Formula & Symmetry & System & Functional & Remark & Result \\
\hline
CeMn2Ge4O12 & P4/nbm & interstitial Mg & r²SCAN+U & with one Mn atom pushed out of its site, may include the filling of a band & voltage on addition of one Mg atom 1.84 V \\
orthorhombic WTaTlO6 & #46 & - & HSE06 & - & calculated lowest direct bandgap 4.71 eV \\
monoclinic Ca8Mg8ZrO32As7F8 & #5 & - & r²SCANh & - & formation energy from the elements -2.8 eV atom⁻¹ \\
tetragonal TlPt5Si & #123 & - & r²SCAN & - & B0 207 GPa \\
triclinic Ir7ScBi8O32 & #1 & - & r²SCANh & - & formation energy from the elements -1.1 eV atom⁻¹ \\
monoclinic RuGaO4 & #14 & - & r²SCAN & the crystal is unstable & energy required to liberate one O2 molecule 0.02 eV per molecule \\
Sr8Pd23HfO32 & I-4m2 & (100) surface & r²SCAN & - & surface energy 1.7 J/m2 \\
monoclinic Hf6ScN & #15 & - & PBEsol & - & shear modulus 69 GPa; Young's modulus of elasticity 173 GPa \\
orthorhombic TaCu2RbSe4 & #40 & - & HSE06 & - & calculated lowest direct bandgap 2.65 eV; calculated electronic band gap Eg with SOC included 2.61 eV \\
orthorhombic Zr2KTe6 & #71 & - & r²SCAN+rVV10 & - & calculated bandgap energy 0.0 eV \\
tetragonal ZnCd2Mg28BaO32 & #139 & - & HSE06 & - & formation energy from the elements -2.5 eV atom⁻¹ \\
orthorhombic GaZn2AgO4 & #31 & - & r²SCAN & - & atomic volume 13 Å³/atom \\
monoclinic BiBa2SbO6 & - & spin-restricted & r²SCAN+rVV10 & - & formation energy from the elements -2.3 eV atom⁻¹ \\
tetragonal Al5Ni2Zr & #139 & (1 1 6) surface, spin-restricted & r²SCAN & - & surface energy 1.8 J/m2 \\
monoclinic Hg5Br2 & #12 & - & r²SCAN+rVV10 & - & net magnetization 0.0 μB/atom \\
tetragonal InAg2BSe4 & #82 & - & r²SCAN & - & E_form of the lowest-energy stoichiometric antisite pair 0.74 eV \\
Sc4In3Al & Im-3m & - & r²SCAN & - & volumetric mass density 5.30 g cm⁻³; energy above the convex hull of competing phases 57 meV per atom; E_coh per atom 3.84 eV atom⁻¹; N(EF) 0.33 per eV per atom \\
monoclinic NiZnTe3O8 & #5 & - & r²SCAN+U & - & site magnetic moment (max.) 1.70 μB; μ0M 0.00 T; lowest energy among non-FM spin configurations, referenced to FM -6 meV per magnetic atom \\
cubic Ca8N & #225 & - & r²SCAN & - & site magnetic moment (max.) 0.05 μB; μ0M 0.03 T; magnitude of the spin polarization at the Fermi level 2 % \\
monoclinic SnGaInTe & #9 & - & r²SCAN+rVV10 & - & net magnetization 0.0 μB/atom \\
tetragonal IrHf5Sb2 & #140 & (2 1 0) surface & r²SCAN & - & surface energy 1.5 J/m2 \\
cubic Zn2Mo3N & #213 & interstitial H atom (H_i) & r²SCAN & - & single-atom hydrogen binding energy in the host -0.88 eV; relaxation volume of one H interstitial 3.4 Å³; net cell magnetic moment change ΔM for one added H atom 0.00 μB \\
monoclinic Ta3ZrN6 & #11 & - & PBEsol & - & atomic volume 11 Å³/atom \\
rhombohedral LuTlTe2 & #166 & (0001) surface & r²SCAN+rVV10 & - & surface energy 0.3 J/m2 \\